CeEuAgSi₃ (space group Fmmm, no. 69) by DFT (r2SCAN) -> μ_0M 0.092 T, electron spin polarisation at ε_F 12 %
HfCoAl (space group P-62m) by DFT (r2SCAN) -> μ_0M 0.074 T, electron spin polarisation at ε_F 0.0 %
FeCr₂TiO₆ (space group P1, no. 1) by r²SCAN+U -> μ_0M 0.23 T
KNpF₆ (space group R3̄m, no. 166) by r²SCAN+U -> μ_0M 0.11 T
CsAmSe2 (space group P63/mmc) by r²SCAN+rVV10 -> μ_0M 0.52 T, electron spin polarisation at ε_F 100 %
Ni2RhPt (space group I-4m2) by DFT (r2SCAN) -> μ_0M 0.69 T, electron spin polarisation at ε_F -70 %
FeRhPt₄ (space group P1̄, no. 2) by DFT (r2SCAN) -> μ_0M 0.83 T, electron spin polarisation at ε_F -29 %
VWO₄ (space group Pbcn, no. 60) by r²SCAN+U -> μ_0M 0.55 T, electron spin polarisation at ε_F 100 %
Eu4P2I3 (space group P-3m1) by r²SCAN+rVV10 -> μ_0M 1.06 T, electron spin polarisation at ε_F 100 %
Sc₉Se₂ (space group Cmc2₁, no. 36) by DFT (r2SCAN) -> μ_0M 0.005 T, electron spin polarisation at ε_F 5 %
Ce3BeCrS7 (space group P63) by DFT (r2SCAN) -> μ_0M 0.13 T
Am5S6 (space group C2/m) by r²SCAN+rVV10 -> μ_0M 1.37 T, electron spin polarisation at ε_F 100 %
CaMnAmTiO₆ (space group Pc, no. 7) by r²SCAN+U -> μ_0M 0.20 T
HfNi12Zn3 (space group P4/mmm) by DFT (r2SCAN) -> μ_0M 0.28 T, electron spin polarisation at ε_F -66 %
CuRu₂O₆ (space group C2, no. 5) by r²SCAN+U -> μ_0M 0.044 T, electron spin polarisation at ε_F -12 %
Hf₄Co₇Ge₆ (space group Im3̄m, no. 229) by DFT (r2SCAN) -> μ_0M 0.049 T, electron spin polarisation at ε_F 95 %